Simulation summary

| formula | system | functional | remark | shortest bond length Ti-I [Å] | longest bond length Ti-I [Å] | shortest bond length Ti-O (to the surface) [Å] | longest bond length Ti-O (to the surface) [Å] | height above the adsorbate-free surface's top heavy atom [Å] |
|---|---|---|---|---|---|---|---|---|
| amorphous SiO2 surface at a coverage of 4.1 OH per nm² | Ti atom (in I2Ti; bonded to 2 I, and to 2 O of the surface) of the adsorbed product of the step O-H* + O-TiI3* → (O)2TiI2* + HI (earlier: TiI4 binds at O-H and loses I as HI), coverage = 0.69/nm2 | r2SCAN+rVV10 | one small patch, and a learned potential made the glass; the surface is metastable, as it has a lower form; the product may have lower forms | 2.56 | 2.58 | 1.77 | 1.79 | 0.2 |